First-principles data

According to harmonic transition-state theory on optB88-vdW//rev-vdW-DF2, cyclo[CH(SiH$_3$)CHCHCHCH]* -> cyclo[CH(SiH$_2$)CHCHCHCH]* + H* on Si-terminated CoSi$_2$(111) (remark: the same calculation in rev-vdW-DF2 missed its lab check on barriers; DFT didn't follow the whole path) has a lg(k$_{fwd}$/s⁻¹) at 200 °C of 5.0, a lg(k$_{fwd}$/s⁻¹) at 300 °C of 6.4, a lg(k$_{fwd}$/s⁻¹) at 400 °C of 7.4, a common logarithm of the rate constant of the back reaction in s⁻¹ per site, at 300 °C and unit coverages of 1.8 and a log10 of the reactive sticking coefficient at 300 °C of -5.2.